r2SCAN-L predicts that spinel magnesium orthogermanate (+3.6% uniaxial strain along [001]) has a calculated E_gap of 3.4 eV. In the lab, Mg2GeO4 (spinel, Fd-3m) shows an optical gap of 5.1 eV (film, spectroscopic ellipsometry).
LAK predicts that Cs4AuHCl2 [P2/m] (remark: doubtful: it includes the strain energy of another functional's geometry) has a formation enthalpy of -1.4 eV per atom.
DFT-HSE06 predicts that stannite-type copper zinc tin sulfide has a calculated minimum vertical band gap of 1.263 eV.
DFT-r2SCAN gives Cu2MgSiS2Te2 [Fmm2] a formation enthalpy of -0.5 eV per atom.
DFT-PBEsol gives BaMgIn3 [I-4m2] (+1% biaxial strain in the (001) plane, other dimensions held) a lowest zone-center optical phonon frequency (negative if imaginary) of 43.84 cm⁻¹.
DFT-r2SCAN predicts that ordered Sc₀.₂₅In₀.₂₅Ga₀.₅N [P3m1] (at 3 GPa) has a lowest zone-center optical phonon frequency (negative if imaginary) of 76.82 cm⁻¹, an orientation-averaged phonon thermal conductivity at room temperature of 52.84 W/m-K, a lattice thermal conductivity perpendicular to the c axis at room temperature of 65.31 W/m-K, a κ_L,c(300 K) of 27.89 W/m-K and an average κ_L at room temperature (isotopically pure) of 55.11 W/m-K.
DFT (LDA) gives GeBi4Te7 [P-3m1] (-2.4% uniaxial strain along [11-20]) a volume of 32 Å³/atom.
rVV10 predicts that Ta₂NiAl₃ [R-3m] has a D(E) averaged from about 0.2 eV below to about 0.2 eV above E_F of 0.533 states/eV per atom.